GaY₆Si₂ in Immm, #71 by DFT-r2SCAN => enthalpy of formation -0.6 eV/atom